Calculated properties

With AM05, we obtain for the neutral Te vacancy in LaTeO4F (space group #12) (28-atom cell) a net spin moment of the cell of 2 μB and a largest spin moment on one atom of 0.559 μB.
Calculations on Zn3CdHg6S2Te8 (space group #8) with r²SCAN yield a density of 6.880 g/cm³, a mean distance to the nearest neighbour of 2.664 Å, a lattice constant a of 36.60 Å, a lattice constant b of 4.457 Å, a lattice constant c of 7.704 Å and a β of the conventional cell of 94.05 °.
With DFT-LDA, we obtain for the neutral vanadium vacancy (site 4 of 5) in V12Ga3Sn (space group #47) (32-atom cell) a density of states within about 0.4 eV of the Fermi level of 1.357 states/eV per atom.
Calculations on the (110) face of MnBiO4 (space group #141) (10.2 Å film) with DFT-LDA yield a net moment of 0.3 μB/atom.
With HSE, we obtain for the neutral Ba vacancy (site 2 of 3) in Ba3LaS4 (space group #13) (32-atom cell, from the pure elements) (remark: doubtful: it includes the strain energy of another functional's geometry) a defect formation energy of 1.9 eV.
With r²SCAN, we obtain for TiHg (space group P4/mmm) a calculated band gap of 0.0 eV.
With r²SCAN-L, we obtain for V3Ga2N (space group #213) (remark: doubtful: it includes the strain energy of another functional's geometry) an energy of formation of -0.6 eV/atom.
With r²SCAN, we obtain for the (010) face of In2AlNP2 (space group #44) (9.8 Å film) a calculated band gap of 0.4 eV.
With GGA-PBEsol, we obtain for the neutral Ca vacancy in CaPtN (space group #131) (24-atom cell) (remark: doubtful) a density of states within about 0.4 eV of the Fermi level of 0.321 states/eV per atom.
With SevenNet-0 (machine-learned potential), we obtain for a Se atom occupying a P lattice site (next to 4 Ga) in InGa2P2Sb (space group #44) (1 in 10) a substitution energy of -0.5 eV.
Calculations on a neutral Be-on-Zn antisite (site 3 of 6) in BePbZn6S8 (space group #8) (32-atom cell) with HSE yield a calculated widest gap near the Fermi level of 1.524 eV and a calculated gap between filled and empty levels of 1.524 eV.
With GGA-PBEsol, we obtain for FeCo5B2 (space group P21) a net moment of 0.9 μB/atom.
With GGA-PBEsol, we obtain for KNa2VO4 (space group #121) a mean electron mass of 2.20 m_e.
Calculations on the (001) face of Nb2VC2 (space group #12) (16.5 Å film) with r²SCAN yield a mean distance to the nearest neighbour of 2.025 Å, a distance between the film's outermost nuclei of 15.20 Å and a shortest distance between two atoms of 1.860 Å.
With r²SCAN, we obtain for Ta2Co3Ru (space group #166) a net moment of 0.8 μB/atom.
Calculations on IrPd2Te6 (space group #162) with MACE-MPA-0 (machine-learned potential) yield a lowest optical phonon at the zone centre (negative if imaginary) of 64.34 cm⁻¹.